Computed values

Crystal & Space group & Method & ΔH_f [eV/atom] \\
\hline
Co2NiAg & I4/mmm & DFT (PBEsol) & 0.33 \\